First-principles data

According to RPBE, a regular Hf–O bond near the interface of orthorhombic-phase HfO₂(100) on amorphous SiO₂ (0.6 Å into the orthorhombic HfO2 from interface 1, total charge 0, reaction: Hf-O + H2O → Hf-OH + H-O) (remark: one path at one site in one model; not checked against measurements) has an energy of reaction (final minus initial state) of 0.62 eV.
At the RPBE level, an intact C–O bond near the interface between SiO₂ and 4H-SiC(1-100) (0.4 Å into the amorphous SiO2 from interface 1, total charge 0, reaction: C-O + H2O → C-OH + H-O) (remark: one path at one site in one model; may include a change elsewhere in the stack; the reactants have a lower arrangement; the products have a lower arrangement; not checked against measurements) shows an energy of reaction (final minus initial state) of 0.40 eV.
According to RPBE, a near-interface Si-O bond in HfO₂/SiO₂ on Si₀.₇₅Ge₀.₂₅(001) strained to the Si lattice (1.7 Å into the amorphous SiO2 from interface 1, the upper (001) face of Si0.75Ge0.25 against SiO2, total charge 0, reaction: among the atoms of Si-O + H2O, a step that breaks Hf-O and O-H and forms O-H and Si-O) (remark: one path at one site in one model; an end point may not be fully relaxed; not checked against measurements) has an energy of reaction (final minus initial state) of 2.33 eV.
At the HISS level, a regular bond between Si and O near the interface of HfO₂/SiO₂/Si(110) (1.0 Å into the amorphous SiO2 from interface 1, the upper (110) face of Si against SiO2, total charge 0, reaction: among the atoms of Si-O + H2O, a step that breaks O-H and forms O-H, O-Hf and Si-O) (remark: one path at one site in one model; an end point may not be fully relaxed; may include a change elsewhere in the stack; not checked against measurements) shows an energy of reaction (final minus initial state) of 0.34 eV.
According to RPBE, a regular Si-O bond near the interface of amorphous SiO2 on β-Ga2O3(-201) (1.7 Å into the amorphous SiO2 from interface 1, total charge 0, reaction: Si-O + H2 → Si-H + H-O) (remark: one path at one site in one model; the bonds that change differ from those named; an end point may not be fully relaxed; the reactants have a lower arrangement; not checked against measurements) has an energy of reaction (final minus initial state) of -0.41 eV.
According to r2SCAN, an undercoordinated Si atom (two bonds to O, one to Si, one dangling) near the boundary between SiO₂ and the (110) surface of Si₀.₇₅Ge₀.₂₅ strained to a Si substrate (1.4 Å into the amorphous SiO2 from interface 1, total charge 0, reaction: Si-F + H2O → Si-OH + HF) (remark: one path at one site in one model; an end point may not be fully relaxed; the reactants have a lower arrangement; not checked against measurements) has an energy of reaction (final minus initial state) of -0.41 eV.
According to RPBE, a non-defective Al–O bond near the amorphous Al₂O₃/1L-MoS₂ interface (2.1 Å into the amorphous Al2O3 from interface 1, total charge 0, reaction: among the atoms of Al-O + HF, a step that breaks Al-O, Al-O, Al-O and O-H and forms Al-O, Al-O and O-H) (remark: one path at one site in one model; may include a change elsewhere in the stack; not checked against measurements) has an energy of reaction (final minus initial state) of -0.31 eV.
According to HISS, an O vacancy near the interface of Al2O3 on Ge(001) (2.5 Å into the amorphous Al2O3 from interface 1, the upper (001) face of Ge against Al2O3, total charge +1, reaction: H in the O vacancy → the vacancy + H on a nearby anion) (remark: one path at one site in one model; an end point may not be fully relaxed; the path dips below its start; the path dips below its end; not checked against measurements) has an energy of reaction (final minus initial state) of 2.21 eV.
According to HISS, near-interface trivalent germanium (two Ge back bonds, one O back bond), GeO₂ on Ge(001) (0.9 Å into the Ge from interface 1, total charge 0, reaction: Ge• + HF → Ge-F + H) (remark: one path at one site in one model; the path dips below its end; not checked against measurements) has an energy of reaction (final minus initial state) of 1.44 eV.
According to r2SCAN+rVV10, an O vacancy near the interface of SiO₂ on the polar faces of GaN (3.0 Å into the amorphous SiO2 from interface 1, the Ga face, (0001), of GaN against SiO2, total charge 0, reaction: among the atoms of Si-Si + HF, a step that breaks Ga-F, Si-Si and O-H and forms Ga-H, Si-F and Si-F) (remark: one path at one site in one model; not checked against measurements) has an energy of reaction (final minus initial state) of -1.18 eV.
At the RPBE level, a near-interface As dangling-bond trap with Al, Ga and In back bonds (one of each) for Al₂O₃ on As-terminated In₀.₅Ga₀.₅As(001) (1.1 Å into the In0.5Ga0.5As from interface 1, the upper As-terminated (001) face of In0.5Ga0.5As against Al2O3, total charge 0, reaction: among the atoms of As-H + HF, a step that breaks As-H, Al-O and F-H and forms As-As, O-Al, O-Al, Al-O, Al-O and H-H) (remark: one path at one site in one model; an end point may not be fully relaxed; may include a change elsewhere in the stack; not checked against measurements) shows an energy of reaction (final minus initial state) of -1.61 eV.
According to HSE06, an As dangling bond (backed by two Ga and one Al) near the interface of Al2O3 on As-terminated GaAs(001) (1.0 Å into the GaAs from interface 2, the lower As-terminated (001) face of GaAs against Al2O3, total charge 0, reaction: As-H + H2O → As-OH + H2) (remark: one path at one site in one model; not checked against measurements) has an energy of reaction (final minus initial state) of -0.18 eV.
At the LC-ωPBE level, the Ge_2Si≡Ge• defect near the interface of SiO₂ on unstrained Si₀.₂₅Ge₀.₇₅(001) (0.5 Å into the Si0.25Ge0.75 from interface 2, total charge 0, reaction: Ge• + HCl → Ge-Cl + H) (remark: one path at one site in one model; the released atom ends up bonded, not free; an end point may not be fully relaxed; the path dips below its start; the reactants have a lower arrangement; not checked against measurements) shows an energy of reaction (final minus initial state) of -0.91 eV.
According to r2SCAN+rVV10, a Ga dangling bond back-bonded to three N atoms near the interface of SiO₂ on the polar faces of Al₀.₂₅Ga₀.₇₅N (0.6 Å into the Al0.25Ga0.75N from interface 1, the metal face, (0001), of Al0.25Ga0.75N against SiO2, total charge 0, reaction: among the atoms of Ga• + NH3, a step that breaks Ga-N and N-H and forms Al-N and Ga-H) (remark: one path at one site in one model; an end point may not be fully relaxed; the path dips below its end; not checked against measurements) has an energy of reaction (final minus initial state) of 0.77 eV.